According to HSE06, interstitial H near the polar-face SiO2/4H-SiC interfaces, model 3 (1.4 Å deep in amorphous SiO2, counted from interface 1 (Si face (0001) of 4H-SiC), coordinated by 1 C at charge +1, by 1 C at charge -1) (remark: one site in one model; its rebonding leaves an atom further out short of a bond) has a net spin polarization N↑ − N↓ in charge state +1 of 0.00 μ_B, a nearest-neighbor distance of the H atom, to C, charge state +1 of 1.081 Å and an IAO charge of the H atom, charge state +1 of 0.21 e.
At the ωB97M-V/SMD//B3LYP-D4 level, the second intermediate in the aqueous cleavage of the Si-As bond of SiF3-AsH2 (a cluster model of arsenic-doped silicon) by OH⁻ (3 further explicit waters, etchant at 1 mol/L, associative path; at this point: with the bond broken and a new group on the center) shows an IAO charge on the central Si atom of 2.11 e, an IAO partial charge of the leaving arsenic atom of -0.70 e and a Wiberg bond order (WBO) of the new silicon–oxygen bond of 0.89.